Task: estimate the HSE06 hybrid DFT result for substitutional iridium on the gallium site (IrGa) in wurtzite gallium nitride (space group P6₃mc, No. 186) (charge -1, spin 3/2, about C3v symmetry, nucleus: Ga with 4 N at 1.95 Å, 5.25 Å from the atom with the most spin) (remark: the isotropic part lacks core polarization).
Answer: gallium-69 contact hyperfine constant 6.60 MHz and ⁶⁹Ga anisotropic hyperfine parameter b (A∥ = a + 2b) 0.45 MHz